DFT results

- rhombohedral Ni3Fe (space group R-3m, rhombohedral), (11-20) surface, 4.9 Å thick film: HSE06 theoretical band gap 0.0 eV
- IrRh3 (space group Pm-3m): LDA theoretical band gap 0.0 eV
- V5Cr3, (110) film, ~8 Å thick, outermost Cr replaced by Mo: PBEsol theoretical band gap 0.0 eV
- Pd2Al (space group Pnma), (001) surface, 15.6 Å film: mTASK theoretical band gap 0.0 eV
- monoclinic In2Al (space group C2/c, monoclinic), (001) surface, 13.3 Å thick film: HSE06 theoretical band gap 0.0 eV
- rhombohedral Cu2Ni3Ge2 (space group R-3m, rhombohedral), (10-11) surface, 10.1 Å thick film: HSE12s theoretical band gap 0.0 eV
- orthorhombic OsOCl2 (space group Immm, orthorhombic): LDA theoretical band gap 0.0 eV
- cubic Ca2HgSn (space group Fm-3m, cubic), (110) surface, 8.0 Å thick film: rev-vdW-DF2 theoretical band gap 0.0 eV